Computed values

We ran MACE-MPA-0+D3(BJ) (machine-learned potential) on CuSbI4 (P2/m) (remark: without LO-TO splitting) and found that its highest optical phonon frequency at Γ is 169 cm^-1. When Fe2C (Pnnm) is calculated with BLYP, the electronic DOS in a window of about ±0.2 eV centered on the Fermi energy is 0.823 states/eV per atom, the DOS spin polarization near E_F is -52.65 % and the largest local magnetic moment (spin contribution) is 1.554 μB. We ran SevenNet-l3i5 (machine-learned potential) on TiBr2 (Fm-3m) and found that its enthalpy of formation is -0.7 eV per atom. Measurements on TiBr2 (CdI2 type, P-3m1) find a formation enthalpy of -398 kJ/mol. We ran LDA+U on PbCaFeTaO6 (F-43m) and found that its largest local magnetic moment (spin contribution) is 4.167 μB. We ran DFT (LDA) on Mo and found that its electronic DOS in a window of about ±0.2 eV centered on the Fermi energy is 0.622 states/eV per atom and its mean Fermi speed is 8.050 10⁵ m/s. When Li2AuGa (F-43m) (at a pressure of 5 GPa) is calculated with DFT (r2SCAN), the calculated E_g is 0.0 eV. We ran DFT-PBEsol on L12 Ni3Au and found that its length of lattice vector a is 3.639 angstrom, its mass density is 12.86 g/cm^3 and its mean distance to the closest neighbouring atom is 2.573 angstrom. When YIn2N3 (Immm) is calculated with DFT-PBEsol (remark: doubtful: it includes the strain energy of another functional's geometry), the enthalpy of formation is -0.5 eV per atom. We ran DFT-PBE on Hf3TiS8 (P-4m2) and found that its calculated E_g is 0.4 eV. We ran RPBE on ScBi2FeO6 (R3) (remark: doubtful: it includes the strain energy of another functional's geometry) and found that its enthalpy of formation is -1.6 eV per atom. When LaNi3 (R-3m) (-2% strain applied along the [1-100] axis) is calculated with DFT-PBEsol, the E(ε) − E(0) is 2.140 meV atom⁻¹ and the σ_uniaxial (tensile > 0) is -2.443 GPa. We ran DFT-PBE on Li4InVO6 (Cm) ((001) biaxial strain, ε = +1%) and found that its calculated minimum direct energy gap is 2.613 eV.